Computed values

When the reaction Ru(EtCp)2* → Ru(cyclo[C(CH2CH2)CHCHCHCH])(EtCp)* + H* on Ru(10-11) is calculated with RPBE//rev-vdW-DF2 (remark: the reactant is unbound in this method, so this means little), the activation barrier from the adsorbed reactant is 1.11 eV.

We ran r2SCAN+rVV10//rev-vdW-DF2 on the MoSi<sub>2</sub>(110) surface step SiH<sub>3</sub>Cl(a) → SiH<sub>2</sub>Cl(a) + H(a) (tetragonal phase, Mo/Si-terminated) (remark: the same calculation in rev-vdW-DF2 missed its lab check; it probably has a faster way to split; the top lies below the separated reactants or products) and found that its activation barrier from the adsorbed reactant is 0.10 eV and its energy of the transition state relative to the gas-phase reactant is -1.53 eV.

When the reaction TiCp(NH)Cl* → TiCpNCl* + H* on N/Ti-terminated TiN(100) is calculated with optB88-vdW//rev-vdW-DF2 (remark: the same calculation in rev-vdW-DF2 missed its lab check), the activation barrier from the adsorbed reactant is 1.54 eV.

We ran optB88-vdW//rev-vdW-DF2 on SiI<sub>2</sub>CH<sub>2</sub>CHCH<sub>2</sub>* -> SiICH<sub>2</sub>CHCH<sub>2</sub>* + I* on IrSi(011) with Si termination, in the b < a < c setting (remark: the same calculation in rev-vdW-DF2 missed its lab check; the saddle has no imaginary mode on a rigid slab) and found that its activation barrier from the adsorbed reactant is 0.13 eV.

When the reaction Ti(N(CH3)2)2(CH3)Cl* → Ti(N(CH3)2)2Cl* + CH3* on Al-terminated Al3Ti(110) is calculated with rev-vdW-DF2 (remark: this method missed its lab check), the activation barrier from the adsorbed reactant is 0.48 eV.

We ran rev-vdW-DF2 on the surface reaction SiHI* → SiH* + I* on the Ni-terminated δ-Ni<sub>2</sub>Si(100) surface (axes b < a < c) (remark: this method missed its lab check) and found that its activation barrier from the adsorbed reactant is 0.36 eV.

When H atom transfer from adsorbed SiHF<sub>2</sub> to the Si-terminated C54-TiSi<sub>2</sub>(111) surface, leaving SiF<sub>2</sub>* is calculated with r2SCAN+rVV10//rev-vdW-DF2 (remark: the same calculation in rev-vdW-DF2 missed its lab check), the activation barrier from the adsorbed reactant is 0.23 eV.

When the surface reaction OCHNCHO_ads → CHNCHO_ads + O_ads on single-crystal Cu(111) is calculated with rev-vdW-DF2 (remark: this method missed its lab check), the activation barrier from the adsorbed reactant is 2.29 eV.